compound, symmetry, method, mean interband ε2 from 800 to 2500 nm
Ir2 Si3 Ti3, No. 63, r2SCAN, 27